DFT results

Compound, Symmetry, System, Theory, Remark, Substitution energy [eV]
tetragonal In5Ag2, "I4/mmm, no. 139", "germanium-on-indium substitution (site 2 of 3), 1 in 25", LDA, doubtful: it includes the strain energy of another functional's geometry, 0.39
orthorhombic Tl4KBr5, "Immm, no. 71", "chlorine-on-bromine substitution (site 1 of 3), 1 in 15", PBEsol, doubtful: it relaxed to a cell whose proportions differ from the given one's by over 8%, -0.16
trigonal Bi2SrO6, "P-31m, no. 162", "vanadium-on-bismuth substitution, 1 in 6", PBEsol, -, -4.63
tetragonal CuAuSrSi2, "I-4m2, no. 119", "zinc-on-copper substitution, 1 in 5", PET-OMat-S (machine-learned potential), -, -0.10
rhombohedral WVTi3C5, "R3m, no. 160", "phosphorus-on-carbon substitution (site 4 of 5), 1 in 20", N12, doubtful: it includes the strain energy of another functional's geometry, 0.73
tetragonal Ga3ZnTi12, "P4/mmm, no. 123", "germanium-on-gallium substitution (site 2 of 2), 1 in 6", r2SCAN+SOC, doubtful: it includes the strain energy of another functional's geometry, -0.34
monoclinic ordered Hf0.5Ti0.5Se2, "P2/m, no. 10", "tantalum-on-titanium substitution, 1 in 4", LDA, doubtful: it includes the strain energy of another functional's geometry, 1.23
AlNb2C MAX phase, -, "gold-on-niobium substitution, 1 in 16", mBEEF, doubtful: it includes the strain energy of another functional's geometry, 2.84
triclinic Ca4Sr4Ba5, "P-1, no. 2", "yttrium-on-strontium substitution, 1 in 8", r2SCAN+SOC, doubtful: it includes the strain energy of another functional's geometry, 0.76
Mo3Co3Al2, R32, "Cu substituting for Al, 1 in 8", r2SCAN, -, 1.09
cubic AlB3N4, "P-43m, no. 215", "silicon-on-boron substitution, 1 in 12", mBEEF, -, 2.93
δ-WN, P-6m2, "Al substituting for W, 1 in 18", SevenNet-0 (machine-learned potential), -, -0.82
hexagonal Sn3Ti5, "P63/mcm, no. 193", "yttrium-on-tin substitution, 1 in 12", r2SCAN, -, 3.11
A15 AuV3, -, "tantalum-on-gold substitution, 1 in 8", HSE06, -, -0.42
In4AsSb3, P-1, "S substituting for As, 1 in 4", SevenNet-l3i5 (machine-learned potential), -, -1.29
Bi2Sb2S3Te3, -, "lead-on-bismuth substitution in a sheet, 1 in 4", r2SCAN, doubtful, -0.14
monoclinic Zr4Sc, "C2/m, no. 12", "titanium-on-zirconium substitution, 1 in 24", PBEsol, -, 0.22
low quartz (silica), -, "iridium-on-silicon substitution, 1 in 9", MACE-MPA-0 (machine-learned potential), doubtful, 9.60
MgHfNiZn, F-43m, "Cd substituting for Mg, 1 in 8", BEEF-vdW, -, 0.36
2H-tantalum diselenide, -, "oxygen-on-selenium substitution, 1 in 16", LDA, doubtful: it includes the strain energy of another functional's geometry, -2.57
rhombohedral InCaB2O6, "R-3, no. 148", "silicon-on-indium substitution, 1 in 4", r2SCAN, -, -4.04
hexagonal GaZnCu6, "P-6m2, no. 187", "silicon-on-gallium substitution, 1 in 6", PET-MAD-S 1.6 (machine-learned potential), -, 0.08
monoclinic ordered GeS0.25Se0.75, "P21, no. 4", "gallium-on-germanium substitution (site 4 of 4), 1 in 16", rVV10, -, 0.19
cubic perovskite BaMoO3, Pm-3m, "Cd substituting for Mo, 1 in 8", HSE06, doubtful, 1.61